Simulation summary

formula & symmetry & case & functional & remark & result \\
\hline
monoclinic ScNi$_{8}$P$_{2}$ & C2/m & - & HSE06 & doubtful: it includes the strain energy of another functional's geometry & ΔH$_{f}$ -0.48 eV per atom \\
tetragonal Zr$_{2}$Pt$_{2}$GaSb & I-42d & - & HSEsol & - & calculated VBM–CBM gap 1.39 eV \\
monoclinic Co$_{3}$Si$_{2}$ & C2/m & - & r²SCAN & - & average DOS within approximately ±0.4 eV of the Fermi level 0.409 states/eV per atom \\
tellurobismuthite (bismuth telluride) & - & substitutional sodium impurity at the bismuth site, 1 of 14 replaced & r²SCAN+rVV10 & - & energy of substitution 0.02 eV \\
RuPd5GeSi2 & Amm2 & - & HSE06 & - & average DOS within approximately ±0.4 eV of the Fermi level 0.360 states/eV per atom \\
Cs2SnZn2Te4 & C2/m & (010) surface, 6.7 Å film & PBEsol & - & calculated E$_{g}$^dir 1.235 eV \\
monoclinic Tl$_{2}$HfCl$_{4}$I$_{2}$ & C2/m & - & HSE06 & - & calculated VBM–CBM gap 3.62 eV \\
gamma-titanium aluminide & - & substitutional yttrium impurity at the titanium site, 1 of 16 replaced & HSE06 & - & average DOS within approximately ±0.4 eV of the Fermi level 0.593 states/eV per atom \\
ZnTe & Pmmn & In substituting for Zn (site 1 of 2), 1 in 12 & TM & doubtful & total magnetic moment per cell 0.222 Bohr magnetons; highest spin magnetic moment among all atomic sites 0.044 Bohr magnetons \\
VTe$_{5}$ & - & substitutional phosphorus impurity at the tellurium site (6-fold site) in a sheet, 1 of 30 replaced & r²SCAN & - & average DOS within approximately ±0.4 eV of the Fermi level 0.246 states/eV per atom; spin polarization near E$_{F}$ 32.44 %; total magnetic moment per cell 6.269 Bohr magnetons; highest spin magnetic moment among all atomic sites 1.643 Bohr magnetons \\
rhombohedral HfZrIrW$_{3}$ & R3m & - & r²SCAN+D3(BJ) & doubtful: the cell and its end members may not have kept one structure & E$_{mix}$ (ref. HfZrW$_{4}$ and HfZrIr$_{4}$, both F-43m) -12.52 meV per atom \\
hexagonal Sc$_{2}$AuAl$_{3}$ & P6$_{3}$/mmc & - & r²SCAN+SOC & doubtful: it includes the strain energy of another functional's geometry & ΔH$_{f}$ -0.69 eV per atom \\
trigonal HfP$_{2}$O$_{6}$F$_{2}$ & P-3m1 & 2D form, 2 layers thick & HSE06+D3 & - & VBM depth below vacuum 9.24 eV \\
trigonal Nb$_{4}$V$_{2}$CN$_{5}$ & P3m1 & neutral oxygen in an interstitial position, 48 atoms per supercell, pure elements as reference & PBEsol & - & E$_{form}$ 3.49 eV \\
hexagonal LaYPd$_{4}$Al$_{2}$ & P-6m2 & neutral yttrium on the palladium site (11-fold site), 32-atom host supercell & r²SCAN & - & average DOS within approximately ±0.4 eV of the Fermi level 0.562 states/eV per atom \\
orthorhombic GeSi$_{3}$C$_{3}$Sn (010) surface & Amm2 & slab thickness = 10.3 Å & HSE06 & doubtful & average DOS within approximately ±0.2 eV of the Fermi level 0.209 states/eV per atom \\
trigonal SrLaZn$_{2}$Si$_{2}$ (11-20) surface & P-3m1 & slab thickness = 4.2 Å & WC & - & average DOS within approximately ±0.2 eV of the Fermi level 0.942 states/eV per atom \\
trigonal ordered Ba$_{0.5}$Sr$_{0.5}$CuSi (11-20) surface & P-3m1 & slab thickness = 8.2 Å & LDA & - & work function 2.84 eV \\
rhombohedral Ni$_{3}$Fe (11-20) surface & R-3m & slab thickness = 4.9 Å & PBEsol & - & specific surface energy 2.72 J m-2 \\
tetragonal In$_{2}$PBi & I-42d & - & r²SCAN & - & calculated energy of the lowest unoccupied state relative to the highest occupied state 0.000 eV \\
rhombohedral InSbTe$_{2}$ & R-3m & - & SevenNet-l3i5 (machine-learned potential) & - & ΔH$_{f}$ -0.20 eV per atom \\
hexagonal Ca$_{2}$Pd$_{3}$Sb & P6$_{3}$/mmc & - & PBEsol & - & ΔH$_{f}$ -0.80 eV per atom \\
MgNiP & P4/nmm & - & MACE-MPA-0 (machine-learned potential) & - & ΔH$_{f}$ -0.57 eV per atom \\
trigonal Ca$_{3}$Cu$_{2}$Ni$_{2}$As$_{4}$ & P-3m1 & neutral copper on the arsenic site (4-fold site), 33-atom host supercell & OFR2 & - & average DOS within approximately ±0.4 eV of the Fermi level 0.401 states/eV per atom \\